* CsK3I2Br2 in I4/mmm: PET-OMat-S+D3(BJ) (machine-learned potential) Hill-averaged shear modulus G_H 5.97 GPa, polycrystalline Young's modulus (Hill) 15.56 GPa, C11 31.59 GPa, C12 2.88 GPa, C13 3.70 GPa, C33 34.55 GPa
* Cd2As3P in C2: PET-OMAD-S (machine-learned potential) Hill-averaged shear modulus G_H 20.88 GPa, polycrystalline Young's modulus (Hill) 53.88 GPa, highest zone-center phonon frequency of the computed cell 356.2 cm⁻¹, ΔH_mix relative to CdAs2 (I4122) and CdP2 (I4122) 9.927 meV per atom, isotropic Poisson ratio (VRH) 0.290, polycrystalline longitudinal sound velocity 3.565 km s⁻¹
* In2AlPAs2 in P3m1: MACE-MPA-0 (machine-learned potential) Hill-averaged shear modulus G_H 25.80 GPa, polycrystalline Young's modulus (Hill) 67.98 GPa, C11 105.6 GPa, C12 44.38 GPa, C13 35.80 GPa, C33 115.9 GPa
* FeW3Co2Ni2 in Cmm2: MACE-MPA-0 (machine-learned potential) Hill-averaged shear modulus G_H 99.66 GPa, polycrystalline Young's modulus (Hill) 263.8 GPa, highest zone-center phonon frequency of the computed cell 235.2 cm⁻¹, ΔH_mix relative to W2CoNi (Pmmm) and Fe2CoNi (Pmmm) 13.83 meV per atom